First-principles data

1. Si at the Σ7 symmetric tilt GB with (321) boundary plane and [-111] rotation axis in fcc Cu, 0.96 nm² per solute atom: DFT-PBEsol (remark: only its sign in r2SCAN was checked against measurements) Rice-Wang ΔW_sep per solute, most favorable free-surface site on either side of the fracture (< 0 embrittling) 0.04 eV